First-principles data

* the reaction RhCp(CO)2* → RhCp(CO)* + CO* on Rh(111) precovered with 5.7 NH per nm², 1.57 nm² cell: harmonic transition-state theory on r2SCAN+rVV10//rev-vdW-DF2 (remark: the same calculation in rev-vdW-DF2 missed its lab check on clean surfaces' barriers; the slab's lower magnetic state isn't used; may be too fast, as any rise to the separated fragments isn't counted) log10 k_fwd (s⁻¹) at 200 °C 10.2, log10 k_fwd (s⁻¹) at 300 °C 10.7, log10 k_fwd (s⁻¹) at 400 °C 11.0, log₁₀ of the reaction probability per gas-surface collision at 300 °C, without blocking by the layer 0.0
* RuO3* dissociation to RuO2* + O* on I/Ru(0001) with 5.9 I atoms/nm², surface cell area 1.02 nm²: harmonic transition-state theory on RPBE//rev-vdW-DF2 (remark: the saddle has no imaginary mode on a rigid slab) log10 k_fwd (s⁻¹) at 200 °C 10.5, log10 k_fwd (s⁻¹) at 300 °C 10.8, log10 k_fwd (s⁻¹) at 400 °C 11.1, base-10 logarithm of the per-site reverse rate constant in s⁻¹ at 300 °C and unit coverages 3.4
* the reaction cyclo[CCCH2CH2CCCH2CH]* → cyclo[CCCH2CHCCCHCH2]* + H* on Ir(211): harmonic transition-state theory on r2SCAN+rVV10//rev-vdW-DF2 (remark: the same calculation in rev-vdW-DF2 missed its lab check on barriers) log10 k_fwd (s⁻¹) at 200 °C 6.0, log10 k_fwd (s⁻¹) at 300 °C 7.2, log10 k_fwd (s⁻¹) at 400 °C 8.1, base-10 logarithm of the per-site reverse rate constant in s⁻¹ at 300 °C and unit coverages 3.7
* c-[CCHCH(O)CHCH]* + O* → c-[CCCH(O)CHCH]* + OH* on Mo(321): harmonic transition-state theory on RPBE//rev-vdW-DF2 log10 of the site-normalized forward rate constant in s⁻¹ at unit coverages, 200 °C -0.8, log10 of the site-normalized forward rate constant in s⁻¹ at unit coverages, 300 °C 1.7, log10 of the site-normalized forward rate constant in s⁻¹ at unit coverages, 400 °C 3.5, base-10 logarithm of the per-site reverse rate constant in s⁻¹ at 300 °C and unit coverages -1.6